Relaxed structures from a DFT study of Ru substituting for Sc at the coincidence interface of Al3Sc(111) with N-terminated wurtzite AlN(000-1)

They can include metastable forms and reference structures, such as a clean host or a free molecule. Learned potentials proposed many of the starting structures, and made any amorphous part.

A periodic cell (Al133N52RuSc26), relaxed in r2SCAN with the first 42 atoms held:
212
Lattice="11.5584 0 0 -5.7792 10.0099 0 0.4357 -1.8215 26.6868" pbc="T T T"
Al 9.463 2.091 21.524
N 1.896 -0.734 21.646
N 5.02 0.044 21.645
N 8.093 0.797 21.587
N -0.288 1.554 21.588
N 5.932 3.157 21.632
N -2.54 3.924 21.591
N 0.586 4.606 21.641
N 3.678 5.422 21.628
N -1.651 6.96 21.646
N 4.521 8.515 21.634
N 2.839 2.342 21.706
N 6.767 6.238 21.708
N 1.432 7.695 21.701
Al 0.093 -0.245 22.242
Al 3.24 0.523 22.241
Al 6.345 1.363 22.238
Al 4.173 3.673 22.249
Al -1.172 5.153 22.244
Al 1.919 5.875 22.246
Al 4.947 6.727 22.242
Al -3.413 7.491 22.241
Al -0.34 8.261 22.237
Al 8.54 -0.987 22.253
Al 1.031 2.829 22.266
Al 7.252 4.425 22.26
Al 2.216 -0.417 24.783
Al 5.123 -0.433 24.786
Al 5.075 4.538 24.823
Al 2.209 4.629 24.821
Al -2.12 7.066 24.789
Al 3.72 7.064 24.816
Al 8.05 -0.421 24.884
Al 10.939 -0.405 24.853
Al 6.552 2.018 24.858
Al 0.74 2.106 24.886
Sc 3.612 2.074 24.883
Al 7.989 4.525 24.888
Al -0.712 4.599 24.859
Sc 6.587 7.032 24.88
Sc 0.801 7.121 24.885
Sc 9.444 2.069 24.973
Al 3.23 2.21 0.545
Al 1.766 4.744 0.548
Al 4.669 4.706 0.53
Al 0.322 7.232 0.531
Al 6.101 7.202 0.546
Al -3.994 9.733 0.545
Al -1.121 9.724 0.546
Al 1.805 9.723 0.548
Al 4.684 9.731 0.527
Sc 0.359 2.242 0.59
Sc 6.122 2.184 0.587
Al 9.023 2.208 0.582
Al -1.115 4.742 0.587
Al 7.54 4.705 0.583
Sc -2.588 7.231 0.591
Sc 3.224 7.223 0.587
Al 0.337 0.546 2.935
Sc 3.22 0.542 2.934
Al 6.111 0.538 2.942
Sc 9.006 0.534 2.934
Al 4.668 3.036 2.943
Al 1.781 3.055 2.932
Sc 6.099 5.544 2.936
Sc 0.331 5.563 2.934
Al 3.217 5.553 2.943
Al -4.008 8.048 2.936
Al 4.663 8.043 2.936
Al -1.121 8.055 2.943
Al 1.777 8.052 2.942
Al 7.554 3.039 2.96
Al -1.114 3.053 2.958
Al -2.567 5.55 2.965
Al 1.766 1.376 5.302
Al 4.667 1.369 5.327
Al 7.549 1.361 5.323
Al 10.434 1.362 5.318
Al 0.33 3.893 5.311
Sc 3.215 3.877 5.298
Al 6.098 3.878 5.335
Al -1.12 6.38 5.334
Al 1.768 6.38 5.332
Al 4.661 6.373 5.33
Al 7.538 6.374 5.339
Al -2.566 8.863 5.319
Sc 0.325 8.876 5.308
Al 3.216 8.869 5.319
Sc 6.104 8.872 5.284
Sc 8.989 3.873 5.354
Al 1.789 -0.254 7.656
Al 4.595 -0.318 7.718
Al 7.514 -0.326 7.698
Al 10.447 -0.278 7.666
Al 3.242 2.16 7.692
Sc 6.144 2.175 7.719
Al 8.996 2.188 7.716
Sc 0.32 2.255 7.652
Al -1.117 4.711 7.715
Al 1.799 4.693 7.691
Al 4.675 4.685 7.705
Al 7.538 4.708 7.75
Sc -2.591 7.187 7.743
Al 0.289 7.206 7.713
Sc 3.215 7.212 7.736
Al 6.109 7.248 7.71
Al 0.422 0.65 9.891
Al 5.899 0.352 10.016
Al 4.688 2.844 10.029
Al 1.987 2.961 10.021
Al 1.679 7.974 10.033
Al -4.051 8.345 10.036
Sc 8.888 0.525 10.101
Al -1.161 3.005 10.095
Sc 0.362 5.404 10.095
Al 3.262 5.549 10.084
Sc 6.134 5.611 10.137
Al 4.646 8.142 10.069
Al -2.557 5.502 10.159
Al -1.283 7.988 10.247
Al 7.475 2.97 10.263
Sc 3.276 0.482 11.98
Ru 0.337 8.677 11.972
Sc 11.555 -0.5 12.313
Al 0.716 2.699 12.33
Sc 3.605 3.907 12.314
Al -3.432 7.274 12.311
Al 6.571 1.102 12.42
Al 7.489 4.483 12.433
Al -1.237 4.89 12.418
Al 1.692 6.345 12.418
Al 4.752 6.65 12.422
Al 9.376 2.164 12.459
Al 2.809 8.974 12.513
N 3.243 0.551 14.143
N -3.414 7.452 14.227
N 6.397 1.365 14.309
N 0.998 2.862 14.275
N 4.095 3.651 14.33
N 7.239 4.413 14.333
N -1.191 5.17 14.325
N 1.887 5.966 14.322
N -0.287 8.275 14.303
N 8.599 -0.961 14.448
N 0.128 -0.238 14.384
N 9.462 2.084 14.395
N 5.001 6.716 14.359
Al 5.032 0.024 14.735
Al 1.945 -0.737 14.784
Al 2.786 2.312 14.8
Al 5.885 3.142 14.82
Al 0.582 4.666 14.834
Al 6.786 6.206 14.835
Al -1.594 7 14.778
Al 8.145 0.823 14.929
Al -0.32 1.563 14.871
Al -2.534 3.891 14.866
Al 3.658 5.453 14.887
Al 1.43 7.78 14.852
Al 4.569 8.498 14.918
N 1.938 -0.741 16.706
N 5.011 0.059 16.695
N 2.792 2.328 16.71
N 5.901 3.136 16.735
N 0.584 4.652 16.743
N 6.8 6.216 16.737
N -1.647 6.979 16.711
N 8.13 0.826 16.836
N -0.317 1.583 16.798
N -2.536 3.891 16.795
N 3.674 5.434 16.778
N 1.453 7.736 16.767
N 4.578 8.498 16.804
Al 8.565 -1.009 17.295
Al 0.154 -0.239 17.265
Al 3.25 0.547 17.273
Al 6.318 1.339 17.272
Al 9.469 2.103 17.342
Al 1.041 2.865 17.282
Al 4.118 3.625 17.27
Al 7.226 4.422 17.277
Al -1.188 5.196 17.265
Al 1.894 5.951 17.302
Al 5.024 6.706 17.31
Al -3.412 7.48 17.278
Al -0.322 8.271 17.259
N 8.548 -1.021 19.197
N 0.147 -0.248 19.172
N 3.235 0.551 19.189
N 6.312 1.335 19.176
N 1.062 2.859 19.184
N 4.128 3.627 19.184
N 7.221 4.44 19.183
N -1.182 5.198 19.172
N 1.897 5.934 19.205
N 5.015 6.709 19.209
N -3.426 7.478 19.192
N -0.323 8.264 19.185
N 9.468 2.097 19.336
Al 1.915 -0.742 19.74
Al 5.004 0.04 19.739
Al 8.044 0.742 19.673
Al -0.209 1.541 19.68
Al 5.905 3.14 19.735
Al -2.56 3.999 19.68
Al 0.584 4.643 19.744
Al 3.679 5.422 19.732
Al -1.643 6.982 19.737
Al 4.556 8.503 19.734
Al 2.829 2.346 19.768
Al 6.779 6.227 19.771
Al 1.438 7.711 19.762

A periodic cell (Al133N52RuSc26), relaxed in r2SCAN with the first 42 atoms held:
212
Lattice="11.5584 0 0 -5.7792 10.0099 0 0.4357 -1.8215 26.6868" pbc="T T T"
Al 9.463 2.091 21.524
N 1.896 -0.734 21.646
N 5.02 0.044 21.645
N 8.093 0.797 21.587
N -0.288 1.554 21.588
N 5.932 3.157 21.632
N -2.54 3.924 21.591
N 0.586 4.606 21.641
N 3.678 5.422 21.628
N -1.651 6.96 21.646
N 4.521 8.515 21.634
N 2.839 2.342 21.706
N 6.767 6.238 21.708
N 1.432 7.695 21.701
Al 0.093 -0.245 22.242
Al 3.24 0.523 22.241
Al 6.345 1.363 22.238
Al 4.173 3.673 22.249
Al -1.172 5.153 22.244
Al 1.919 5.875 22.246
Al 4.947 6.727 22.242
Al -3.413 7.491 22.241
Al -0.34 8.261 22.237
Al 8.54 -0.987 22.253
Al 1.031 2.829 22.266
Al 7.252 4.425 22.26
Al 2.216 -0.417 24.783
Al 5.123 -0.433 24.786
Al 5.075 4.538 24.823
Al 2.209 4.629 24.821
Al -2.12 7.066 24.789
Al 3.72 7.064 24.816
Al 8.05 -0.421 24.884
Al 10.939 -0.405 24.853
Al 6.552 2.018 24.858
Al 0.74 2.106 24.886
Sc 3.612 2.074 24.883
Al 7.989 4.525 24.888
Al -0.712 4.599 24.859
Sc 6.587 7.032 24.88
Sc 0.801 7.121 24.885
Sc 9.444 2.069 24.973
Al 3.244 2.214 0.546
Al 1.781 4.746 0.549
Al 4.682 4.708 0.53
Al 0.337 7.235 0.528
Al 6.114 7.206 0.548
Al -3.98 9.739 0.544
Al -1.106 9.73 0.545
Al 1.821 9.729 0.545
Al 4.699 9.736 0.529
Sc 0.375 2.245 0.589
Sc 6.138 2.189 0.588
Al 9.04 2.213 0.583
Al -1.1 4.745 0.584
Al 7.556 4.708 0.585
Sc -2.574 7.235 0.591
Sc 3.24 7.227 0.587
Al 6.14 0.549 2.936
Sc 9.033 0.543 2.936
Al 0.362 0.558 2.944
Sc 3.246 0.553 2.934
Al 4.691 3.046 2.942
Al 1.804 3.057 2.941
Sc 6.122 5.55 2.935
Sc 0.36 5.567 2.934
Al 3.243 5.557 2.943
Al -3.99 8.06 2.934
Al -1.095 8.063 2.935
Al 1.808 8.061 2.937
Al 4.688 8.053 2.942
Al 7.581 3.046 2.963
Al -1.083 3.056 2.962
Al -2.541 5.551 2.959
Al 1.805 1.389 5.326
Al 4.713 1.389 5.319
Al 7.594 1.373 5.338
Al 10.475 1.374 5.336
Al 0.371 3.889 5.324
Sc 3.254 3.885 5.306
Al 6.139 3.882 5.335
Al -1.073 6.387 5.316
Al 1.815 6.393 5.321
Al 4.694 6.384 5.332
Al 7.566 6.382 5.313
Al -2.53 8.886 5.304
Sc 0.368 8.892 5.283
Al 3.255 8.893 5.331
Sc 6.139 8.889 5.301
Sc 9.034 3.881 5.354
Al 4.649 -0.295 7.653
Al 7.549 -0.305 7.709
Al 10.487 -0.264 7.709
Al 1.833 -0.24 7.697
Al 3.3 2.168 7.714
Sc 6.173 2.202 7.744
Al 9.034 2.202 7.748
Sc 0.367 2.263 7.719
Al -1.071 4.727 7.715
Al 1.847 4.7 7.695
Al 4.718 4.687 7.714
Al 7.579 4.716 7.715
Sc -2.57 7.19 7.652
Al 0.342 7.217 7.663
Sc 3.248 7.218 7.737
Al 6.137 7.251 7.693
Al -1.236 8.08 9.89
Al 5.895 0.363 10.039
Al 0.508 0.671 10.037
Al 2.069 2.963 10.01
Al 3.355 5.505 10.032
Al -4.021 8.284 10.02
Sc 8.947 0.534 10.139
Al -2.478 5.525 10.092
Sc 0.422 5.463 10.096
Sc 6.242 5.649 10.096
Al 1.732 7.987 10.066
Al 4.664 8.091 10.094
Al 4.826 2.931 10.249
Al 7.613 3.067 10.159
Al -0.996 3.018 10.261
Sc 3.272 0.623 11.977
Ru 3.413 3.986 11.966
Sc 11.7 -0.803 12.326
Al 6.549 1.399 12.326
Al -3.158 7.296 12.313
Sc -0.017 8.285 12.3
Al 9.266 2.253 12.441
Al 1.082 3.135 12.414
Al 7.489 4.507 12.416
Al 4.764 6.324 12.418
Al 2.962 8.845 12.434
Al -1.238 5.046 12.451
Al 1.926 5.981 12.501
N 3.231 0.552 14.141
N 6.369 1.349 14.248
N 9.449 2.079 14.345
N 0.946 2.867 14.305
N 4.081 3.65 14.302
N 7.225 4.417 14.321
N 4.992 6.683 14.32
N -3.438 7.469 14.251
N 0.118 -0.253 14.351
N -1.213 5.17 14.385
N 1.862 5.955 14.429
N -0.311 8.265 14.36
N 2.786 9.013 14.381
Al 2.792 2.365 14.731
Al 1.936 -0.724 14.805
Al 4.995 0.07 14.781
Al -0.336 1.55 14.843
Al 5.841 3.157 14.776
Al 6.773 6.205 14.827
Al -1.65 6.98 14.844
Al 8.127 0.803 14.866
Al -2.557 3.884 14.866
Al 0.55 4.661 14.902
Al 3.647 5.384 14.856
Al 1.453 7.74 14.911
Al 4.551 8.471 14.888
N 1.922 -0.735 16.717
N 4.999 0.063 16.704
N 2.777 2.329 16.687
N 5.887 3.127 16.71
N 6.785 6.214 16.735
N 8.117 0.815 16.79
N -0.338 1.571 16.78
N -2.556 3.878 16.795
N 0.562 4.644 16.789
N 3.67 5.426 16.775
N -1.668 6.976 16.751
N 1.441 7.742 16.796
N 4.558 8.49 16.777
Al 8.558 -1.004 17.3
Al 0.133 -0.243 17.258
Al 3.229 0.564 17.273
Al 6.316 1.344 17.265
Al 9.454 2.091 17.329
Al 1.031 2.849 17.275
Al 4.104 3.617 17.256
Al 7.205 4.415 17.267
Al -1.21 5.183 17.284
Al 1.896 5.939 17.303
Al 5.007 6.695 17.302
Al -3.438 7.481 17.291
Al -0.337 8.272 17.277
N 8.545 -1.017 19.197
N 0.135 -0.252 19.167
N 3.229 0.552 19.188
N 6.312 1.334 19.169
N 1.055 2.849 19.182
N 4.122 3.622 19.179
N 7.209 4.438 19.177
N -1.196 5.193 19.184
N 1.893 5.932 19.208
N 5.006 6.71 19.205
N -3.439 7.478 19.2
N -0.331 8.264 19.194
N 9.458 2.091 19.328
Al 1.907 -0.741 19.74
Al 4.998 0.042 19.74
Al 8.039 0.742 19.68
Al -0.217 1.537 19.678
Al 5.897 3.139 19.734
Al -2.573 3.994 19.68
Al 0.578 4.638 19.739
Al 3.674 5.418 19.729
Al -1.654 6.98 19.74
Al 4.551 8.501 19.737
Al 2.823 2.345 19.768
Al 6.769 6.225 19.77
Al 1.434 7.709 19.761

A periodic cell (Al133N52RuSc26), relaxed in r2SCAN with the first 42 atoms held:
212
Lattice="11.5584 0 0 -5.7792 10.0099 0 0.4357 -1.8215 26.6868" pbc="T T T"
Al 9.463 2.091 21.524
N 1.896 -0.734 21.646
N 5.02 0.044 21.645
N 8.093 0.797 21.587
N -0.288 1.554 21.588
N 5.932 3.157 21.632
N -2.54 3.924 21.591
N 0.586 4.606 21.641
N 3.678 5.422 21.628
N -1.651 6.96 21.646
N 4.521 8.515 21.634
N 2.839 2.342 21.706
N 6.767 6.238 21.708
N 1.432 7.695 21.701
Al 0.093 -0.245 22.242
Al 3.24 0.523 22.241
Al 6.345 1.363 22.238
Al 4.173 3.673 22.249
Al -1.172 5.153 22.244
Al 1.919 5.875 22.246
Al 4.947 6.727 22.242
Al -3.413 7.491 22.241
Al -0.34 8.261 22.237
Al 8.54 -0.987 22.253
Al 1.031 2.829 22.266
Al 7.252 4.425 22.26
Al 2.216 -0.417 24.783
Al 5.123 -0.433 24.786
Al 5.075 4.538 24.823
Al 2.209 4.629 24.821
Al -2.12 7.066 24.789
Al 3.72 7.064 24.816
Al 8.05 -0.421 24.884
Al 10.939 -0.405 24.853
Al 6.552 2.018 24.858
Al 0.74 2.106 24.886
Sc 3.612 2.074 24.883
Al 7.989 4.525 24.888
Al -0.712 4.599 24.859
Sc 6.587 7.032 24.88
Sc 0.801 7.121 24.885
Sc 9.444 2.069 24.973
Al 3.231 2.225 0.545
Al 4.67 4.721 0.528
Al 1.769 4.757 0.546
Al 0.324 7.245 0.53
Al 6.103 7.218 0.549
Al -3.992 9.749 0.545
Al -1.118 9.739 0.543
Al 1.809 9.738 0.546
Al 4.688 9.746 0.529
Sc 6.126 2.199 0.588
Al 9.028 2.224 0.585
Sc 0.362 2.257 0.589
Al 7.543 4.722 0.582
Al -1.112 4.758 0.584
Sc -2.585 7.248 0.59
Sc 3.228 7.239 0.587
Al 0.34 0.574 2.942
Sc 3.222 0.572 2.933
Al 6.118 0.56 2.933
Sc 9.014 0.562 2.933
Al 1.778 3.078 2.934
Al 4.668 3.065 2.933
Sc 0.336 5.587 2.935
Al 3.219 5.58 2.937
Sc 6.102 5.573 2.933
Al -4.005 8.078 2.942
Al -1.119 8.081 2.943
Al 1.785 8.078 2.942
Al 4.67 8.076 2.941
Al -1.105 3.078 2.963
Al 7.564 3.068 2.956
Al -2.561 5.578 2.962
Al 1.762 1.421 5.317
Al 4.671 1.411 5.302
Al 7.569 1.396 5.31
Al 10.447 1.408 5.335
Al 0.334 3.925 5.336
Sc 3.215 3.917 5.281
Al 6.106 3.922 5.316
Al -1.107 6.419 5.332
Al 1.771 6.417 5.33
Al 4.656 6.42 5.318
Al 7.546 6.42 5.323
Al -2.564 8.914 5.325
Sc 0.333 8.916 5.298
Al 3.224 8.918 5.33
Sc 6.108 8.919 5.307
Sc 9.001 3.918 5.354
Sc 6.156 2.221 7.65
Al 4.611 -0.261 7.691
Al 7.529 -0.279 7.69
Al 1.791 -0.192 7.715
Al 10.46 -0.226 7.716
Al 3.248 2.206 7.652
Al 9.002 2.237 7.713
Sc 0.325 2.279 7.74
Al 1.808 4.724 7.706
Al 4.678 4.73 7.663
Al 7.54 4.749 7.717
Al -1.107 4.755 7.746
Sc -2.607 7.228 7.716
Al 0.304 7.247 7.701
Sc 3.224 7.246 7.734
Al 6.103 7.29 7.697
Al 4.713 2.93 9.884
Al 5.929 0.423 10.021
Al 2.053 2.966 10.038
Al -1.304 8.15 10.025
Al 4.65 8.195 10.037
Al -4.069 8.353 10.005
Sc 8.859 0.609 10.098
Al 7.545 3.123 10.094
Sc 0.377 5.521 10.133
Al 3.313 5.546 10.066
Sc 6.156 5.671 10.098
Al 1.756 8.037 10.079
Al 0.363 0.742 10.233
Al -1.15 3.089 10.154
Al -2.576 5.671 10.265
Sc 3.154 0.545 11.979
Ru 5.936 9.021 11.971
Al 6.386 1.633 12.33
Al 0.823 2.923 12.324
Sc 3.933 3.88 12.3
Sc 0.157 8.547 12.309
Al 9.248 2.24 12.424
Al 7.356 4.432 12.449
Al -1.257 4.899 12.434
Al 1.97 6.202 12.419
Al -3.731 7.408 12.402
Al 3.224 9.001 12.43
Al 4.952 6.725 12.498
N 3.237 0.539 14.142
N 0.974 2.847 14.246
N 0.127 -0.263 14.333
N 6.367 1.324 14.278
N 9.453 2.066 14.334
N -1.2 5.159 14.335
N -3.415 7.419 14.284
N -0.292 8.263 14.328
N 2.821 9.023 14.344
N 4.103 3.634 14.36
N 7.237 4.4 14.381
N 1.912 5.94 14.357
N 5.013 6.668 14.425
Al 1.887 -0.747 14.737
Al 4.99 0.056 14.802
Al -0.329 1.505 14.805
Al 2.773 2.309 14.779
Al 5.887 3.122 14.846
Al 0.578 4.654 14.838
Al -1.63 6.97 14.818
Al 8.134 0.792 14.859
Al -2.539 3.868 14.866
Al 3.672 5.424 14.916
Al 6.793 6.18 14.895
Al 1.487 7.737 14.879
Al 4.617 8.498 14.858
N 1.93 -0.75 16.696
N 5.003 0.046 16.715
N 2.78 2.316 16.698
N 0.579 4.638 16.743
N -1.645 6.962 16.734
N 8.126 0.804 16.789
N -0.324 1.565 16.759
N 5.9 3.111 16.752
N -2.535 3.868 16.795
N 3.671 5.413 16.805
N 6.803 6.199 16.781
N 1.46 7.729 16.767
N 4.568 8.49 16.776
Al 0.147 -0.251 17.246
Al 8.576 -1.014 17.293
Al 3.226 0.537 17.273
Al 6.328 1.321 17.277
Al 9.469 2.077 17.32
Al 1.028 2.844 17.269
Al 4.111 3.604 17.276
Al 7.227 4.403 17.287
Al -1.191 5.175 17.273
Al 1.896 5.93 17.308
Al 5.017 6.703 17.305
Al -3.418 7.481 17.285
Al -0.322 8.255 17.27
N 8.549 -1.025 19.194
N 0.142 -0.254 19.163
N 3.232 0.546 19.189
N 6.318 1.323 19.177
N 1.056 2.848 19.177
N 4.125 3.614 19.189
N 7.22 4.429 19.19
N -1.184 5.187 19.176
N 1.892 5.928 19.207
N 5.011 6.707 19.21
N -3.425 7.476 19.199
N -0.321 8.256 19.189
N 9.465 2.084 19.326
Al 1.91 -0.746 19.739
Al 5.002 0.034 19.738
Al 8.047 0.735 19.68
Al -0.214 1.532 19.678
Al 5.904 3.131 19.736
Al -2.562 3.988 19.679
Al 0.582 4.634 19.744
Al 3.678 5.416 19.729
Al -1.646 6.975 19.738
Al 4.557 8.499 19.734
Al 2.824 2.339 19.769
Al 6.777 6.222 19.766
Al 1.439 7.705 19.764

A periodic cell (Al133N52RuSc26), relaxed in r2SCAN with the first 42 atoms held:
212
Lattice="11.5584 0 0 -5.7792 10.0099 0 0.4357 -1.8215 26.6868" pbc="T T T"
Al 9.463 2.091 21.524
N 1.896 -0.734 21.646
N 5.02 0.044 21.645
N 8.093 0.797 21.587
N -0.288 1.554 21.588
N 5.932 3.157 21.632
N -2.54 3.924 21.591
N 0.586 4.606 21.641
N 3.678 5.422 21.628
N -1.651 6.96 21.646
N 4.521 8.515 21.634
N 2.839 2.342 21.706
N 6.767 6.238 21.708
N 1.432 7.695 21.701
Al 0.093 -0.245 22.242
Al 3.24 0.523 22.241
Al 6.345 1.363 22.238
Al 4.173 3.673 22.249
Al -1.172 5.153 22.244
Al 1.919 5.875 22.246
Al 4.947 6.727 22.242
Al -3.413 7.491 22.241
Al -0.34 8.261 22.237
Al 8.54 -0.987 22.253
Al 1.031 2.829 22.266
Al 7.252 4.425 22.26
Al 2.216 -0.417 24.783
Al 5.123 -0.433 24.786
Al 5.075 4.538 24.823
Al 2.209 4.629 24.821
Al -2.12 7.066 24.789
Al 3.72 7.064 24.816
Al 8.05 -0.421 24.884
Al 10.939 -0.405 24.853
Al 6.552 2.018 24.858
Al 0.74 2.106 24.886
Sc 3.612 2.074 24.883
Al 7.989 4.525 24.888
Al -0.712 4.599 24.859
Sc 6.587 7.032 24.88
Sc 0.801 7.121 24.885
Sc 9.444 2.069 24.973
Al 3.229 2.208 0.534
Al 1.768 4.744 0.539
Al 4.669 4.707 0.524
Al 0.323 7.233 0.523
Al 6.101 7.203 0.544
Al -3.995 9.732 0.539
Al -1.119 9.723 0.538
Al 1.807 9.723 0.541
Al 4.686 9.73 0.523
Sc 0.361 2.241 0.578
Sc 6.123 2.181 0.574
Al 9.027 2.207 0.575
Al -1.114 4.743 0.578
Al 7.542 4.706 0.577
Sc -2.586 7.233 0.58
Sc 3.225 7.226 0.576
Al 0.335 0.545 2.924
Sc 3.218 0.543 2.92
Al 6.116 0.533 2.92
Sc 9.013 0.534 2.922
Al 4.67 3.037 2.913
Al 7.559 3.042 2.938
Al -1.108 3.051 2.943
Al 1.773 3.052 2.91
Sc 6.099 5.544 2.926
Al -2.567 5.554 2.949
Sc 0.332 5.562 2.923
Al 3.219 5.559 2.919
Al -4.01 8.047 2.927
Al 4.67 8.045 2.927
Al -1.121 8.054 2.929
Al 1.78 8.055 2.929
Sc 3.202 3.873 5.239
Al 1.75 1.378 5.281
Al 4.661 1.37 5.273
Al 7.573 1.366 5.288
Al 10.446 1.372 5.303
Al 0.327 3.901 5.304
Al 6.102 3.872 5.29
Sc 8.997 3.879 5.327
Al -1.116 6.381 5.317
Al 1.773 6.38 5.303
Al 4.655 6.367 5.31
Al 7.533 6.37 5.325
Al -2.57 8.874 5.301
Sc 0.337 8.885 5.295
Al 3.233 8.879 5.309
Sc 6.104 8.861 5.292
Sc 6.149 2.146 7.607
Al 3.223 2.163 7.61
Al 4.688 4.662 7.615
Al 4.602 -0.289 7.675
Al 7.543 -0.313 7.7
Al 10.472 -0.277 7.69
Al 1.774 -0.245 7.651
Al 8.99 2.217 7.712
Sc 0.312 2.292 7.665
Al -1.146 4.739 7.736
Al 1.837 4.709 7.681
Sc -2.598 7.211 7.673
Al 0.319 7.199 7.686
Sc 3.213 7.223 7.678
Al 7.475 4.713 7.756
Al 6.09 7.123 7.85
Al 4.648 2.783 9.811
Al 0.47 0.72 9.919
Al -1.264 8.093 9.944
Al 5.962 0.356 10.028
Al 2.052 3.023 10.036
Al 3.656 5.535 10.012
Al -3.991 8.398 10.03
Sc 8.905 0.571 10.117
Al -1.179 3.096 10.108
Al 7.373 3.176 10.062
Sc 0.4 5.48 10.102
Al 1.782 7.985 10.059
Al 4.746 8.113 10.06
Al -2.633 5.619 10.197
Ru 6.504 6.239 10.827
Sc 3.216 0.538 11.976
Sc 0.1 -0.529 12.308
Al 6.38 1.646 12.32
Al 0.784 2.802 12.331
Sc 4.048 3.839 12.268
Al -3.375 7.402 12.349
Sc 0.081 8.421 12.284
Al 9.333 2.234 12.443
Al 7.371 4.469 12.438
Al -1.239 4.916 12.424
Al 2.036 6.155 12.415
Al 3.034 8.858 12.446
Al 4.792 6.699 12.503
N 3.249 0.564 14.157
N 6.38 1.348 14.28
N 0.99 2.869 14.278
N 4.114 3.648 14.347
N -1.193 5.173 14.342
N -3.408 7.458 14.278
N -0.294 8.274 14.338
N 8.573 -0.97 14.398
N 0.135 -0.228 14.383
N 9.455 2.087 14.369
N 7.242 4.434 14.365
N 1.906 5.951 14.367
N 5.021 6.709 14.422
Al 1.948 -0.726 14.798
Al 5.013 0.073 14.799
Al 2.785 2.337 14.788
Al 5.9 3.142 14.837
Al 0.585 4.667 14.847
Al -1.622 6.981 14.831
Al 8.129 0.813 14.877
Al -0.325 1.569 14.862
Al -2.538 3.893 14.87
Al 3.672 5.435 14.897
Al 6.799 6.215 14.873
Al 1.472 7.743 14.889
Al 4.569 8.507 14.9
N 1.937 -0.733 16.72
N 5.01 0.061 16.718
N 2.79 2.333 16.708
N 5.906 3.13 16.747
N -1.646 6.976 16.743
N 8.127 0.822 16.807
N -0.321 1.587 16.791
N -2.536 3.888 16.8
N 0.581 4.652 16.755
N 3.678 5.428 16.794
N 6.806 6.219 16.769
N 1.455 7.737 16.78
N 4.568 8.508 16.794
Al 8.566 -1 17.299
Al 0.148 -0.234 17.262
Al 3.241 0.557 17.285
Al 6.329 1.339 17.282
Al 9.464 2.097 17.334
Al 1.039 2.865 17.283
Al 4.12 3.622 17.277
Al 7.228 4.423 17.286
Al -1.188 5.187 17.28
Al 1.9 5.941 17.309
Al 5.021 6.711 17.306
Al -3.416 7.487 17.297
Al -0.321 8.268 17.277
N 8.548 -1.017 19.198
N 0.144 -0.247 19.171
N 3.235 0.554 19.195
N 6.317 1.333 19.18
N 1.061 2.857 19.186
N 4.129 3.625 19.189
N 7.221 4.44 19.19
N -1.183 5.195 19.181
N 1.897 5.934 19.21
N 5.013 6.714 19.209
N -3.425 7.482 19.205
N -0.321 8.264 19.194
N 9.465 2.094 19.332
Al 1.913 -0.739 19.744
Al 5.004 0.041 19.743
Al 8.045 0.742 19.681
Al -0.211 1.541 19.68
Al 5.906 3.14 19.739
Al -2.562 3.997 19.683
Al 0.585 4.642 19.747
Al 3.681 5.423 19.732
Al -1.644 6.981 19.742
Al 4.556 8.505 19.736
Al 2.828 2.348 19.773
Al 6.777 6.229 19.771
Al 1.44 7.71 19.766
